DFT results

Au$_8$Al [I4/mmm] by r2SCAN meta-GGA → nearest neighbours (Au–Au) 2.82 Å, nearest neighbours (Au–Al) 2.84 Å
K$_2$Ag$_2$GeSe$_4$ [Fddd] by r2SCAN+rVV10 → nearest neighbours (Ge–Se) 2.38 Å, nearest neighbours (Ag–Se) 2.51 Å, nearest neighbours (K–Se) 3.33 Å
LiCl$_2$ [P$\bar{1}$] by r2SCAN+rVV10 → nearest neighbours (Cl–Cl) 2.04 Å, nearest neighbours (Li–Cl) 2.39 Å
Sc$_3$Zn$_2$Si$_3$ [Cmcm] by r2SCAN meta-GGA → nearest neighbours (Si–Si) 2.41 Å, nearest neighbours (Zn–Si) 2.43 Å, nearest neighbours (Sc–Si) 2.77 Å
Sr$_2$AuSn [P2$_1$/m] by r2SCAN meta-GGA → nearest neighbours (Au–Sn) 2.89 Å, nearest neighbours (Sr–Au) 3.34 Å, nearest neighbours (Sr–Sn) 3.34 Å
fcc Tl by r2SCAN meta-GGA → nearest neighbours (Tl–Tl) 3.48 Å
CaMgAg$_2$ [R$\bar{3}$m] by r2SCAN meta-GGA → nearest neighbours (Mg–Ag) 2.83 Å, nearest neighbours (Ca–Ag) 3.02 Å
Y$_3$Mg$_7$Ru [P6$_3$/mmc] by r2SCAN meta-GGA → nearest neighbours (Y–Ru) 2.74 Å, nearest neighbours (Mg–Mg) 2.99 Å
BaLa$_2$VO$_5$ [Immm] by r2SCAN+U → nearest neighbours (V–O) 1.99 Å, nearest neighbours (La–O) 2.41 Å, nearest neighbours (Ba–O) 3.01 Å
Y$_5$AsS$_4$ [Immm] by r2SCAN meta-GGA → nearest neighbours (Y–S) 2.77 Å, nearest neighbours (Y–As) 2.79 Å
CaMnGe$_2$O$_7$ [C2] by r2SCAN+U → nearest neighbours (Ge–O) 1.74 Å, nearest neighbours (Mn–O) 1.87 Å, nearest neighbours (Ca–O) 2.24 Å
C$_{14}$H$_6$Br$_4$F$_4$I$_2$N$_6$ [P$\bar{1}$] by r2SCAN+rVV10 → nearest neighbours (H–N) 1.01 Å, nearest neighbours (C–H) 1.08 Å, nearest neighbours (C–N) 1.31 Å, nearest neighbours (C–F) 1.34 Å, nearest neighbours (C–C) 1.38 Å, nearest neighbours (C–Br) 1.89 Å